Computed values

We ran LAK on r2SCAN geometries on an O atom (bonded to 1 In and 3 Zn; 3.93 Å from the defect) at interstitial H (charge -1; as a hydroxyl; nearest metals Zn at 2.5 Å, Zn at 2.5 Å, In at 2.6 Å, In at 2.9 Å and In at 3.1 Å) in amorphous In-Zn oxide (In:Zn = 1:1) (remark: such values missed their lab check; a learned potential made the glass; it may ionize in a larger cell; metals trap two of the electrons, and in HSE06 such forms are almost never as stable as charge +1; includes a lasting rearrangement of the glass) and found that its ¹⁷O NMR quadrupolar coupling parameter C_Q is -0.58 MHz.

When an O atom (bonded to 2 In and 2 Zn; 2.65 Å from the defect) at an O vacancy holding two H (charge +2; as one H on metal and a hydroxyl; the missing O was bonded to 3 In and 1 Zn; nearest metals In at 2.1 Å, In at 2.2 Å, Zn at 2.7 Å, In at 2.7 Å and Zn at 2.9 Å) in amorphous In-Ga-Zn oxide (In:Ga:Zn = 3:1:1) is calculated with LAK on r2SCAN geometries (remark: such values missed their lab check; a learned potential made the glass), the ¹⁷O NMR quadrupolar coupling parameter C_Q is -2.16 MHz.

We ran LAK on r2SCAN geometries on an O atom (bonded to 2 In and 1 Zn at 1.96 to 2.14 Å) in amorphous phase of In-Ga-Zn-O with 5:1:3 cation stoichiometry (sample 6, generated by quenching, no defect introduced) (remark: such values missed their lab check; a learned potential made the glass) and found that its ¹⁷O NMR quadrupolar coupling parameter C_Q is 3.65 MHz.

When an O atom (bonded to 4 In at 2.12 to 2.54 Å) in amorphous ternary oxide containing indium and zinc in a mole ratio of 5 to 1 (sample 5, generated by quenching, no defect introduced) is calculated with LAK on r2SCAN geometries (remark: such values missed their lab check; a learned potential made the glass), the ¹⁷O NMR quadrupolar coupling parameter C_Q is 2.74 MHz.